Calculated properties

Q: What does optB88-vdW give for CuScBrI3 (P1)?
A: The directional harmonic mean hole mass ⟨1/m_h*⟩⁻¹ is 1.534 m_e.

Task: estimate the HSE06 hybrid DFT result for Cd2PbSiAs4 (I-42m, #121) (remark: doubtful: it includes the strain energy of another functional's geometry).
Answer: formation energy per atom -0.09 eV per atom

Task: estimate the DFT (PBEsol) result for La4Sn2O (I4/mmm, #139).
Answer: calculated E_g 0.00 eV

Q: What does PET-MAD-S 1.6 (machine-learned potential) give for TaNb2Si6 (P1, #1)?
A: The ΔE relative to the C222 configuration is 0.042 meV per atom.

Q: What does r2SCAN meta-GGA give for Pd8Cd (I4/mmm)?
A: The average volume per atom is 15.4 Å^3/atom.

Task: estimate the r2SCAN meta-GGA result for Y4FeRuCo2 (Pm) (+1.5% biaxial strain in the (010) plane, other dimensions held).
Answer: calculated E_g 0.00 eV

Task: estimate the r2SCAN meta-GGA result for Ni5Ag3In4 (P3m1, #156) (uniaxially strained by +3% along [11-20]).
Answer: average volume per atom 15.5 Å^3/atom

Task: estimate the DFT (PBEsol) result for Pd5Ni4 (Immm, #71) (uniaxially strained by -2% along [100]).
Answer: average volume per atom 12.8 Å^3/atom

Task: estimate the PET-OMat-S (machine-learned potential) result for CaFeSi2 (Cmcm, #63).
Answer: average volume per atom 17.1 Å^3/atom

Task: estimate the optPBE-vdW result for Sc4IrCo (P4/mmm).
Answer: formation energy per atom -0.49 eV per atom

Q: What does MACE-MPA-0 (machine-learned potential) give for FeNiCu2 (I-4m2, #119)?
A: The elastic stiffness c44 is 107.0 GPa, the Poisson's ratio (Voigt–Reuss–Hill average) is 0.316, the polycrystalline longitudinal sound velocity is 5.555 km s⁻¹, the polycrystalline shear wave velocity is 2.881 km s⁻¹ and the elastic-constant Debye temperature T_D is 422.4 K.

Task: estimate the PET-MAD-S 1.6 (machine-learned potential) result for Sn6Ge5C (P3m1).
Answer: Hill shear modulus 24.28 GPa, Hill-averaged Young's modulus 62.89 GPa, elastic stiffness c11 77.70 GPa, elastic stiffness c12 34.46 GPa, elastic stiffness c13 31.72 GPa and elastic stiffness c33 115.3 GPa